Calculated properties

[r²SCAN+U] CuMgFeO3 (space group #8): calculated band-gap energy = 1.06 eV
[DFT-HSE06] Na3CaY3Te7 (space group R3m): calculated band-gap energy = 1.03 eV
[r²SCAN+rVV10] AgNbS2 (space group P63/mmc): calculated band-gap energy = 0.00 eV
[r²SCAN+U] CoRuO2(BO3) (space group P21/c): calculated band-gap energy = 0.36 eV
[r²SCAN+rVV10] Ag2S2O5 (space group #5): calculated band-gap energy = 1.74 eV
[DFT-HSE06] B14Se5 (space group #8): calculated band-gap energy = 2.91 eV
[DFT-r2SCAN] K2O (space group Fd-3m): calculated band-gap energy = 0.35 eV
[DFT-r2SCAN] GaHfO2(BO3) (space group Cc): calculated band-gap energy = 5.35 eV
[DFT-HSE06] Rb3S2F (space group #123): calculated band-gap energy = 2.37 eV
[r²SCAN+rVV10] TeSe2 (space group #40): calculated band-gap energy = 1.29 eV
[DFT-HSE06] MgFe3AlZrO9 (space group #158): calculated band-gap energy = 2.99 eV
[r²SCAN+rVV10] Na2HgTe2 (space group #122): calculated band-gap energy = 1.17 eV
[r²SCAN+rVV10] ScAs3Se6 (space group #11): calculated band-gap energy = 0.63 eV
[DFT-r2SCAN] Co7NiPt2 (space group #123): calculated band-gap energy = 0.00 eV
[DFT-HSE06] CsRbO (space group #166): calculated band-gap energy = 1.80 eV
[DFT-r2SCAN] Sr8ScHfV6O24 (space group #221): calculated band-gap energy = 0.00 eV
[DFT-HSE06] TeF4 (space group P212121): calculated band-gap energy = 5.88 eV
[r²SCAN+rVV10] BaMgTiTe4 (space group I-4): calculated band-gap energy = 1.04 eV
[DFT-HSE06] BeB2O4 (space group #31): calculated band-gap energy = 9.72 eV
[r²SCAN+rVV10] AgAu2BiO (space group #74): calculated band-gap energy = 0.00 eV
[DD-r²SCANH with spin-orbit coupling] GaAlTeS (space group #186): calculated band-gap energy = 1.25 eV
[DFT-HSE06] Si3O4N2H2 (space group #15): calculated band-gap energy = 6.62 eV
[DFT-r2SCAN] Er2Fe17H (space group #166) (remark: 4f levels left out): calculated band-gap energy = 0.00 eV
[r²SCAN+rVV10] PdIn2SiSe6 (space group #2): calculated band-gap energy = 0.84 eV